Computed values

Crystal, Symmetry, System, Theory, Result
rhombohedral AlZnSrBa, "R3m, no. 160", -, r2SCAN+rVV10, heat of formation -0.20 eV per atom
tetragonal HgAg2GeS4, "I-42m, no. 121", "substitutional Li impurity at the Hg site, defect formation energy minimized over growth conditions", r2SCAN with HSE06 band edges, defect formation energy at mid-gap 0.29 eV
monoclinic Zr2P2O12Se, "Cc, no. 9", "(001) surface, ZrO-terminated, with O beneath, from the bulk band edges", DFT-r2SCAN, IP 8.28 eV
monoclinic SnAu3P7, "P21/m, no. 11", "(010) surface, AuSnP-terminated, with Au beneath, from the bulk band edges", DFT-r2SCAN, IP 4.38 eV